Simulation summary

HSE predicts that hafnium diselenide (space group #137) has an electron effective mass m* of 0.42 m0.